Calculations on a Si vacancy near the interface of SiO2 on Si(111) (0.7 Å into the Si from interface 2, at a site bonded to 1 O + 3 Si) with TASK (remark: one site in one model; one charge is only metastable; not converged with the cell's size; the same calculation in HSE06 missed its lab check) yield a defect level (+1/0) above E_V of silicon of -0.33 eV.

Calculations on V_O defect in the interface region of HfO2 on Si(001) (in amorphous HfO2, 6.5 Å from interface 1, where the upper (001) face of Si meets HfO2) with HISS (remark: one site in one model; one charge is only metastable; the same calculation in HSE06 missed its lab check) yield a defect level (+1/0) above E_V of silicon of 1.61 eV.